Simulation summary

formula & symmetry & case & functional & WF [eV] \\
\hline
titanium iridium silicide TiIrSi2 & - & (010) surface slab, roughly 9 angstroms thick, using the ordered phase's crystallographic axes & PBEsol & 4.81 \\
NbZrBSi & R3m & (11-20) slab, film 6.8 angstroms in thickness & WC & 3.83 \\